We ran PET-OMat-S+D3(BJ) (machine-learned potential) on AgInCl4 [No. 12] and found that its lowest zone-center optical phonon frequency (negative if imaginary) is 31.50 cm⁻¹.

We ran DFT (LDA) on Hf2TiSiO8 [No. 119] and found that its density ρ is 6.993 g cm⁻³, its mean nearest-neighbour (NN) spacing is 1.769 Å, its unit-cell parameter a is 6.605 Å, its c-axis lattice parameter is 6.107 Å, its avg. distance from Si to its 4 NNs is 1.634 Å and its avg. distance from Ti to its 4 NNs is 1.775 Å.

We ran PET-OMat-S (machine-learned potential) on a neutral vacant Se site (6-fold site) in Ti3Se4 [No. 176] (28-atom cell, Ti-rich growth conditions) and found that its formation energy E_f is 1.50 eV.

When ScInO3 [No. 12] is calculated with DFT (LDA), the calculated minimum direct band gap is 2.901 eV.

We ran r2SCAN+D3(BJ) on substitutional Cd on the In site in InS [No. 58] (1 in every 16 substituted) and found that its ΔE_sub is 1.19 eV.

We ran MACE-MPA-0 (machine-learned potential) on CoCu [No. 12] and found that its Voigt–Reuss–Hill shear modulus is 70.10 GPa and its Young's modulus (Voigt–Reuss–Hill average) is 183.7 GPa.

When substitutional Cd on the Ca site in cubic CsCaCl3 (1 in every 7 substituted) is calculated with HSE06@PBE, the calculated width of the largest electronic gap close to EF is 6.537 eV and the calculated highest occupied to lowest unoccupied eigenvalue gap is 6.537 eV.

When V2AlC MAX phase [No. 194] is calculated with DFT-PBEsol, the mean density of states in a window of roughly ±0.4 eV centred on EF is 0.542 states/eV per atom.

When a (100)-oriented slab of GeTe (~12 Å thick, outermost Ge replaced by Pb) is calculated with DFT-PBEsol, the mean nearest-neighbour (NN) spacing is 2.952 Å, the thickness t measured between outermost atomic centres is 10.62 Å and the nearest-neighbor distance between a substituted site and the rest of the film is 3.144 Å.

We ran DFT-PBEsol on AgHgTeI [Pmma] and found that its unit-cell parameter a is 10.61 Å, its b lattice parameter is 4.951 Å, its c-axis lattice parameter is 10.33 Å, its density ρ is 6.893 g cm⁻³, its mean nearest-neighbour (NN) spacing is 2.744 Å and its avg. distance from Ag to its 5 NNs is 2.826 Å.

We ran DFT-PBEsol on ordered Mg0.5Cd0.5O [No. 115] and found that its mixing enthalpy with respect to F-43m CdO and F-43m MgO is -1.128 meV per atom.

We ran DFT (r2SCAN) on a (111)-oriented slab of PtNi3 (~8 Å thick, outermost Pt replaced by Ge) and found that its net spin moment is 0.54 μ_B/atom.

We ran DFT-PBE on a (001) slab of tetragonal γ-LiAlO2 (d_slab = 4.7 Å) and found that its surface energy per unit area is 1.53 J/m^2.

When substitutional Sn on the Bi site (site 2 of 3) in a sheet of In2SbBi (1 in every 6 substituted) is calculated with DFT (r2SCAN) (remark: doubtful), the mean density of states in a window of roughly ±0.4 eV centred on EF is 0.326 states/eV per atom.

When a (110) slab of thortveitite-type Mg2As2O7 [No. 12] (d_slab = 15.3 Å) is calculated with SevenNet-0+D3(BJ) (machine-learned potential), the surface energy per unit area is 0.75 J/m^2.

When the (110) surface of B2 NiAl [Pm-3m] (10.1 Å film) is calculated with DFT-PBEsol, the mean density of states in a window of roughly ±0.2 eV centred on EF is 0.487 states/eV per atom.

We ran vdW-DF-C09 on a neutral O interstitial defect in alpha-TiBr3 (32-atom simulation cell) and found that its mean density of states in a window of roughly ±0.4 eV centred on EF is 0.519 states/eV per atom, its spin polarization around the Fermi energy is 82.84 %, its total magnetization of the cell is 6 μ_B and its maximum local spin moment is 0.962 μ_B.

When a (100) slab of CeRh2P2 [No. 129] (d_slab = 4.1 Å) is calculated with DFT-PBEsol, the mean nearest-neighbour (NN) spacing is 2.427 Å, the separation of the film's two opposite outermost atomic planes is 2.471 Å and the smallest interatomic separation is 2.304 Å.

When the (11-20) surface of NaYbS2 [R-3m] (5.8 Å film) is calculated with DFT-PBEsol (remark: 4f levels left out), the electron affinity (EA) is 2.83 eV.

When substitutional Zn on the Al site in YInScAlO6 [No. 146] (1 in every 4 substituted) is calculated with DFT (r2SCAN), the ΔE_sub is 6.28 eV.

When a (001)-oriented slab of HfO2 (slab thickness of about 8 Å) is calculated with HSE06@PBE, the ionisation energy is 6.47 eV.

When Ga6TeS2Se3 [No. 150] is calculated with revPBE+D3(BJ) (remark: doubtful: it includes the strain energy of another functional's geometry), the formation enthalpy is -0.57 eV atom⁻¹.

When BeFeNiSi [No. 216] is calculated with PET-OMat-S (machine-learned potential) (remark: without LO-TO splitting), the highest Γ-point phonon frequency is 420 cm⁻¹.

We ran DFT-PBE on a (001) slab of rocksalt ScN [No. 225] (d_slab = 8.9 Å) (remark: doubtful: it includes the strain energy of another functional's geometry) and found that its surface energy per unit area is 1.16 J/m^2.